Computed values

Crystal  Symmetry  System  Method  Remark  Result  measured
Mg<sub>2</sub>PbZnTe<sub>4</sub>  Pm  -  r2SCAN  doubtful  hole mass (harmonic mean over directions) 0.390 m_e  -
Ca3Al3Ge2NbO14  P321  -  TASK  -  hole mass (harmonic mean over directions) 2.656 m_e  -
α-WCl<sub>6</sub>  -  P = 3 GPa  rev-vdW-DF2  -  hole mass (harmonic mean over directions) 0.656 m_e  -
Sr2TeCl2  P-3m1  -  r²SCAN+rVV10  doubtful  hole mass (harmonic mean over directions) 0.817 m_e  -
AgF2H  R-3m  +2% biaxial strain in the (0001) plane  LDA  doubtful  hole mass (harmonic mean over directions) 4.367 m_e  -
HfPt<sub>2</sub>Se<sub>3</sub>Te<sub>3</sub>  P31m  -  rev-vdW-DF2  -  hole mass (harmonic mean over directions) 0.740 m_e  -
LiCuPb<sub>2</sub>Cl<sub>6</sub>  R3  -  LDA  doubtful: it relaxed to a cell whose proportions differ from the given one's by over 8%  hole mass (harmonic mean over directions) 4.286 m_e  -
Pb3O4  Pbam  -  r²SCAN+rVV10  -  hole mass (harmonic mean over directions) 0.447 m_e  -
Si  C2/m  +3.6% biaxial strain in the (010) plane, other dimensions held  rSCAN  -  hole mass (harmonic mean over directions) 0.242 m_e  unstrained Si (phase not stated): hole mass 0.16 m_e (lowest hole mass)
BeGa<sub>2</sub>Te<sub>4</sub>  I-4  (001) biaxial strain, ε = +2%  PBEsol+D3(BJ)  doubtful: the result may have an error that comes from the set-up or the analysis  hole mass (harmonic mean over directions) 0.270 m_e  -
C<sub>6</sub>H<sub>2</sub>I<sub>2</sub>N<sub>2</sub>O  P2<sub>1</sub>2<sub>1</sub>2<sub>1</sub>  -  r²SCAN+D3(BJ)  -  hole mass (harmonic mean over directions) 1.988 m_e  -
K<sub>3</sub>TeF  Pm-3m  -  r2SCAN  -  hole mass (harmonic mean over directions) 0.760 m_e; shear modulus (Hill average) 15.82 GPa; Young's modulus (Hill average) 38.76 GPa; elastic constant C11 48.23 GPa; elastic constant C12 11.15 GPa  -